{"formula": "surface step NH* + O* → OH* + N* over Al-terminated NiAl(100)", "xc": "rev-vdW-DF2", "remark": "not checked against measurements", "energy of reaction with all species adsorbed separately [eV]": 0.17}
{"formula": "gaseous TiEt4⁺", "case": "doublet, rearranged, cation of: tetraethyltitanium", "xc": "ωB97X-D3(BJ)", "ZPVE [eV]": 6.951}
{"formula": "reaction Ni(dmap)2* → Ni(CH3N(CH3)CH2C(CH3)O)(dmap)* + H* on Ni/Si-terminated NiSi(111) precovered with 2.6 H per nm²", "case": "1.54 nm² cell, dmap: 1-dimethylamino-2-propoxide", "xc": "harmonic transition-state theory on r²SCAN+rVV10//rev-vdW-DF2", "remark": "the same calculation in rev-vdW-DF2 missed its lab check on clean surfaces' barriers; the layer rearranges into a higher form than its reference, and a lower one may exist; may be too fast, as any rise to the separated fragments isn't counted", "log10 k_f(200 °C) in s⁻¹": -5.4, "log10 k_f(300 °C) in s⁻¹": -2.2, "log10 k_f(400 °C) in s⁻¹": 0.1, "log10(reaction probability per collision from the gas) at 300 °C, site blocking by the layer ignored": 0.0}
{"formula": "gas-phase dissociative electron attachment e⁻ + SeMePh → SePh + CH3⁻", "xc": "ωB97M-V//ωB97X-D3(BJ)", "remark": "not checked against measurements", "0 K thermochemical limit for the reaction [eV]": 2.42}
{"formula": "B4 ZnO", "case": "Mg dopant on a Zn site paired with a Cu dopant on a Zn site (MgZn–CuZn), charge +1, spin 1, about C1 symmetry, nucleus: O with 1 Cu at 1.89 Å and 3 Zn at 2.03 to 2.04 Å, 1.89 Å from the atom with the most spin", "xc": "r²SCAN on HSE06 geometries", "remark": "in a test radical the isotropic part was over 25% off the all-electron value", "¹⁷O A_iso [MHz]": -29.3, "anisotropic part b of the ¹⁷O hyperfine interaction (A∥ = a_iso + 2b) [MHz]": -16.8}
{"formula": "rearranged a-Si3N4 + F + NH system", "case": "one impact of a neutral 25 eV Cl atom, incident at 0° to the surface normal, trajectory 1.77 Å from H (height 0.7 Å above the top) and 1.30 Å from a top-level N, 0 K slab", "xc": "r²SCAN molecular dynamics", "remark": "one trajectory, not a mean; a learned potential made the glass", "final E_k(remaining atoms) at t = 331 fs [eV]": 9.09, "rise in the system's potential energy when the run ends at 331 fs [eV]": 6.30, "E_diss (damping into the surrounding solid, end of the 331 fs run) [eV]": 9.95}
{"formula": "(10-10)-oriented rhombohedral LiNbO3 surface", "sg": "R3c, No. 161", "case": "LiNbO3-type structure, 13.3 Å slab, relaxed in the 1×1 cell, cut between atomic planes 1.13 Å apart, with O outermost on both sides, on one of the slab's two faces, for the O atom 0.90 Å below the outermost atom", "xc": "DFT (r2SCAN)", "remark": "a lower magnetic state may have been missed; a lower structure may be missing; may depend on the slab's thickness", "vertical shift from the bulk lattice site (positive towards the vacuum) [angstrom]": 0.01, "magnitude of the lateral shift from the unrelaxed bulk position [angstrom]": 0.24, "net Bader charge [e]": -1.06, "nearest O–Nb separation [angstrom]": 1.751}
{"formula": "amorphous In-Ga-Zn oxide (In:Ga:Zn = 1:1:2)", "case": "O atom (neighbours Ga at 1.91 Å (which has 3 O), Zn at 2.11 Å (4 O), In at 2.12 Å (5 O), In at 2.31 Å (6 O); 2.36 Å from the defect) at an O vacancy (charge 0; the missing O was bonded to 1 In, 1 Ga and 1 Zn; nearest metals Ga at 1.4 Å, In at 1.8 Å, Zn at 2.4 Å, Zn at 3.2 Å and Zn at 3.3 Å)", "xc": "LAK with a full core hole on r²SCAN geometries", "remark": "such values missed their lab check; a learned potential made the glass", "defect-induced shift of the same atom's O K-edge onset [eV]": -0.10, "O K-edge XAS centroid shift vs. the same atom in the defect-free structure [eV]": 0.10}
{"formula": "•As(Ga2As) dangling bond near the Al2O3/GaAs(001) interface with As termination", "case": "1.6 Å into the GaAs from interface 2, the lower As-terminated (001) face of GaAs against Al2O3, total charge 0, reaction: As• + NH3 → As-NH2 + H", "xc": "RPBE", "remark": "one path at one site in one model; the released atom ends up bonded, not free; an end point may not be fully relaxed; the bonds that change differ from those named; the path dips below its start; the reactants have a lower arrangement; not checked against measurements", "energy difference between final and initial states, E_f − E_i [eV]": -0.60}
{"formula": "amorphous multicomponent oxide with In, Ga and Zn cations in a mole ratio of 3:1:1", "case": "O atom (bonded to 3 In and 1 Ga; 3.70 Å from the defect) at interstitial H (charge -1; as H on metal; nearest metals In at 1.8 Å, In at 2.2 Å, In at 2.8 Å, Ga at 3.6 Å and In at 3.6 Å)", "xc": "LAK on r²SCAN geometries", "remark": "such values missed their lab check; a learned potential made the glass; the structure isn't a minimum in HSE06; usually not the lowest form at this charge; includes a lasting rearrangement of the glass", "¹⁷O quadrupolar coupling constant C_Q [MHz]": 4.40}
{"formula": "Cl-terminated Si0.5Ge0.5(100)-(2×1) (one Cl per dimer atom)", "case": "surface Ge atom (bonded to H and 3 Si; 2.0 Å below the adsorbate-free surface's top heavy atom) beside reacted trisilylamine (split into ClH8NSi3 (with Cl from the slab, with no bond to the surface) and H (on Ge)), areal coverage of 0.82 per square nanometer", "xc": "r²SCAN+rVV10", "remark": "one random arrangement of the alloy; other products may be lower", "r(Ge-H) [angstrom]": 1.53, "smallest bonded Ge–Si distance [angstrom]": 2.40, "maximum bond distance r_max(Ge–Si) [angstrom]": 2.45}
{"formula": "amorphous In-Ga oxide (In:Ga = 1:1)", "case": "In atom (bonded to 4 O; 3.57 Å from the defect) at an O vacancy with one H 2.5 Å away (charge -1; as H on metal; the missing O was bonded to 3 In; the metals nearest to the vacant site are In at 1.6 Å, In at 1.9 Å, In at 2.2 Å, Ga at 3.2 Å and In at 3.5 Å)", "xc": "DFT (r2SCAN)", "remark": "such values missed their lab check, which had only other elements; a learned potential made the glass; metals trap two of the electrons, and in HSE06 such forms are almost never as stable as charge +1; the sign means little, as η is near 1", "¹¹⁵In nuclear quadrupole coupling constant (C_Q) [MHz]": 286, "asymmetry parameter η of the electric field gradient tensor": 0.99}
{"formula": "reaction IrCl(CO)3* → IrCl(CO)2* + CO* on Si-terminated IrSi(011) (axes b < a < c) precovered with 7.6 I per nm²", "case": "simulation cell of 1.57 nm² in the surface plane", "xc": "harmonic transition-state theory on rev-vdW-DF2", "remark": "this method missed its lab check on clean surfaces' barriers; no saddle was found on the path; may be too fast, as any rise to the separated fragments isn't counted", "log10 k_f(200 °C) in s⁻¹": 7.7, "log10 k_f(300 °C) in s⁻¹": 9.1, "log10 k_f(400 °C) in s⁻¹": 10.1, "log10(reaction probability per collision from the gas) at 300 °C, site blocking by the layer ignored": -3.4}
{"formula": "*HCOOH → *HCOO + *H on C6H6*-precovered Mo(110), 1.7 C6H6* nm⁻²", "case": "simulation cell of 1.75 nm² in the surface plane", "xc": "harmonic transition-state theory on r²SCAN+rVV10//rev-vdW-DF2", "remark": "the same calculation in rev-vdW-DF2 missed its lab check on clean surfaces' barriers", "log10 k_f(200 °C) in s⁻¹": 9.3, "log10 k_f(300 °C) in s⁻¹": 10.0, "log10 k_f(400 °C) in s⁻¹": 10.5, "log10 of the reverse rate constant in s⁻¹ at 300 °C, per site at unit coverages": -2.3}
{"formula": "the reaction MoH2Cp2(g) + 2 SiH4(g) → MoSi2(s) + 10/3 C2H2(g) + 10/3 CH4(g)", "xc": "ωB97M-V with measured sublimation enthalpies and rev-vdW-DF2's formation energy of the solid", "remark": "this method missed its lab check", "Δ_rH(298 K) [eV]": 0.58}
{"formula": "reaction Ir(MeCp)(cod)* → Ir(cyclo[CCH2CH2CHCHCH2CH2CH])(MeCp)* + H* on Ir(211) precovered with 7.7 O per nm²", "case": "1.82 nm² cell, cod: 1,5-cyclooctadiene", "xc": "r²SCAN+rVV10//rev-vdW-DF2", "remark": "the same calculation in rev-vdW-DF2 missed its lab check on clean surfaces' barriers; it binds differently on the clean surface", "change in transition-state energy from the clean surface, with both energies relative to the gas [eV]": 3.40}
{"formula": "Co", "sg": "Fm-3m", "case": "open step along [11-2] on the (111) surface, unreconstructed, one layer high, from the vicinal (243) surface with terraces 7.3 Å wide, for the Co atom with 8 neighbours within 2.94 Å", "xc": "DFT (PBEsol)", "atomic shift from the bulk-truncated position perpendicular to the vicinal plane (positive toward the vacuum) [angstrom]": -0.08, "average change from bulk in the lengths of bonds to neighboring atoms [%]": -1.6, "mean energy of the filled d states (E_F set to zero) [eV]": -2.03, "on-site magnetic moment m [Bohr magnetons]": 1.74}
{"formula": "SiO2(101) (α-cristobalite, 4.9 single silanols/nm²)", "case": "band of the bend of CH bonded to two C and Hf (the 7th highest in wavenumber of 7 such; 2 modes per cell) at the reacting site after the step O-H* + Hf(MeCp)2Me(OMe) → O-Hf(MeCp)Me(OMe)* + MeCpH, lateral cell size 1.6 nm²", "xc": "DFT (PBEsol)", "remark": "not checked against measurements; the product may have lower forms", "out-of-plane IR intensity per cell [km/mol]": 31}
{"formula": "H12Si108 model of a-Si:H with 10% H", "case": "reaction Si-Si + H2S → Si-SH + H-Si of one molecule with one Si-Si bond, attack on Si bonded to 4 Si at one representative 2.36 Å bond, displacing Si bonded to 4 Si at 88°, 102° and 111° to the breaking bond", "xc": "PBE0-D3(BJ) on r²SCAN+rVV10 geometries", "remark": "not checked against measurements; a learned potential made the glass; other bonds change too; some cells of the glass have a lower form", "ΔE(free molecule + empty glass → pre-reaction complex) [eV]": 1.85}
{"formula": "hexagonal La2O3", "sg": "P-3m1", "case": "Ge on La's site next to Y on La's site, charge -3, atom: Ge with 2 O at 1.99 to 2.09 Å and 1 La at 3.17 Å, part of the defect", "xc": "PBEsol ΔSCF on r²SCAN geometries", "remark": "such values missed their lab check", "Ge 2p binding energy minus that of germanium substituting for lanthanum in charge state +1 [eV]": -2.58}
{"formula": "one Se atom on free-standing monolayer h-BN with a Stone-Wales defect", "case": "the relaxed defect's two sides differ, and one is called the upper, where it lands from above", "xc": "r²SCAN+rVV10", "remark": "bonds of the sheet break open; the atom heals the defect", "z coordinate above the sheet's mid-plane [angstrom]": 2.16, "Bader net charge Q_Se [e]": -0.72, "magnetic moment on Se within the projector augmented-wave sphere [Bohr magnetons]": 0.00, "shortest distance between the guest Se and the B atoms of the sheet [angstrom]": 1.99, "maximum displacement of the membrane atoms [angstrom]": 1.74, "net spin moment [Bohr magnetons]": 0.00}
{"formula": "amorphous Al2O3 on an amorphous SiO2 substrate", "case": "Al atom (bonded to 4 O at 1.72 to 1.80 Å; 2.0 Å from the defect's centre; 3.2 Å into the amorphous Al2O3 from the interface) at an O vacancy with added 2 H (charge +4; 2.4 Å into the amorphous Al2O3 from the interface) in a stack", "xc": "r²SCAN ΔSCF on HSE06 geometries", "remark": "atoms' shifts narrowly missed their lab check; one small model of the interface; includes a wider rearrangement of the stack; an unsure alignment; atoms move off their sites; the passivant doesn't stay bonded at the defect; the frozen core made Al's shifts 12% off in test molecules", "Al 2p CLS vs. the same atom with the defect absent [eV]": 2.30}
{"formula": "amorphous Ga-Zn oxide (Ga:Zn = 1:1)", "case": "Zn atom (neighbours O at 1.91, 2.01 and 2.06 Å; H at 1.64 Å; nearest metal Zn at 2.87 Å; 1.64 Å from the defect) at an O vacancy holding one H (charge -1; as H on metal; the missing O was bonded to 2 Ga and 1 Zn; nearest metals Ga at 1.4 Å, Ga at 2.0 Å, Zn at 2.0 Å, Ga at 3.3 Å and Ga at 3.5 Å)", "xc": "r²SCAN ΔSCF", "remark": "not checked against measurements; a learned potential made the glass; metals trap two of the electrons; includes a lasting rearrangement of the glass; without the cell's charged background, about 0.2 eV higher per unit of positive charge", "core-electron binding energy shift ΔCEBE of Zn 2p from the Zn mean in the defect-free film [eV]": 0.18}
{"formula": "V_O containing one H in amorphous In_3Al_1Zn_2O_x", "case": "Al–H–Al bridge in charge state -1, bonds of 1.61 and 1.83 Å, min. H···O separation 2.44 Å", "xc": "DFT (r2SCAN)", "remark": "a learned potential made the glass; this method's wavenumbers just missed their lab check", "highest-frequency H vibrational mode (harmonic) [cm⁻¹]": 1929, "QTAIM charge of H [e]": -0.82}
{"formula": "indium gallium oxide (amorphous, 1 In per 5 Ga)", "case": "O atom (neighbours Ga at 1.89 Å (which has 4 O), Ga at 1.92 Å (4 O), Ga at 1.94 Å (4 O)), defect-free, melt-quenched sample 4", "xc": "DFT (r2SCAN)", "remark": "not checked against measurements; a learned potential made the glass", "initial-state ΔBE(O 1s) vs. the O mean in the defect-free film [eV]": 1.01}
{"formula": "tetragonal TaAs", "sg": "I4_1md, No. 109", "case": "isolated 1.17 nm thick (001) slab, non-symmetric slab, 8 layers of atoms, tantalum-terminated upper face decorated with ordered hydrogen adatoms at an areal density of 8.4 nm⁻²", "xc": "DFT (r2SCAN)", "separation of atomic planes 1 and 2 from the top after relaxation [angstrom]": 0.916, "separation of atomic planes 2 and 3 from the top after relaxation [angstrom]": 1.953, "separation of atomic planes 3 and 4 from the top after relaxation [angstrom]": 0.992}
{"formula": "atomic C adsorbed on Ni-terminated δ-Ni2Si(100) (axes b < a < c) precovered with 5.7 CO per nm²", "case": "1.05 nm² cell", "xc": "rev-vdW-DF2", "d_min(C–Ni), adsorbate C to surface Ni [angstrom]": 1.81, "d_min(C–Si), adsorbate C to surface Si [angstrom]": 1.90}
{"formula": "antipolar orthorhombic (Pbca) ZrO2 co-doped with 3.12 cat.% Ba and 3.12 cat.% W", "case": "zero stress, one Zr30BaWO64 special quasirandom structure (SQS)", "xc": "HSE06 on r²SCAN+rVV10 geometries", "remark": "not checked against measurements", "shift of the highest occupied level from its position in the polar Pca2_1 phase, using anion alignment [eV]": 0.11, "CBO with respect to the polar Pca21 phase, aligned at the anions [eV]": -0.05}
{"formula": "orthorhombic Co2Si", "sg": "Pnma, No. 62", "case": "random distribution of Si on the Co sublattice, starting from ferromagnetic order, with defects on 9% of cobalt positions, or 6.2 out of 100 sites in the crystal", "xc": "DFT (PBEsol)", "remark": "any ferromagnetism of this host is weak, and may not be real", "site-averaged absolute magnetic moment [Bohr magnetons]": 0.12, "maximum magnitude of the on-site magnetic moment [Bohr magnetons]": 0.56}
{"formula": "(0001)-oriented wurtzite-type Zn0.67Mg0.33O between Ti-terminated TiB2(0001) electrodes at zero bias", "case": "8 cation layers, ordered alloy with the minority cation in zigzag chains, AlB2-structure TiB2 electrodes strained to the film's in-plane lattice, single domain", "xc": "PBEsol on r²SCAN+rVV10 geometries", "remark": "the same calculation in r2SCAN+rVV10 missed its lab check; the electrode is strained by up to 7.3%; an interface reacted; carriers spilled into the film in r2SCAN+rVV10, so barriers and fields reflect a pinned band edge, not the interface; includes any change in the interface's bonding", "ΔΦ_B for electrons (P away from electrode − P toward electrode) [eV]": -1.35}
{"formula": "bixbyite In2O3", "case": "Ir dopant on an In site (IrIn), 6-coordinate In site, mean In–O bond length 2.18 Å, spin-only moments 2 μB (charge +2) and 1 μB (charge +1)", "xc": "hybrid DFT (HSE06)", "remark": "such values missed their lab check", "0 K emission peak width (FWHM) for capture of a CBM electron by the +2 charge state [eV]": 0.47}
{"formula": "monoclinic ZrO2", "sg": "P2_1/c, No. 14", "case": "O vacancy paired with a Cl dopant on an O site (VO–ClO), charge +2, spin 1/2, on the O site with 3 Zr at a mean 2.09 Å and the O site with 3 Zr at a mean 2.09 Å, about C1 symmetry, nucleus: O with 4 Zr at 2.09 to 2.27 Å, 2.09 Å from the atom with the most spin", "xc": "hybrid DFT (HSE06)", "PAW-sphere p spin population of the atom [electrons]": 0.006}